compound, symmetry, method, average DOS within approximately ±0.2 eV of the Fermi level [states/eV per atom]
Pt2GeSi, P21/m, DFT (LDA), 0.265